First-principles data

At the r2SCAN + T-matrix and Boltzmann transport level, a gold dopant on a gallium site (Au_Ga) in ZnInGaO₄ (indium gallium zinc oxide) (R3m) (ordered structure, neutral defects at 1 × 10²⁰ cm⁻³, 300 K, RTA) (remark: this method missed its lab check; the real, disordered material conducts heat much less well) shows a phonon mean free path at 50% cumulative thermal conductivity of 210 nm.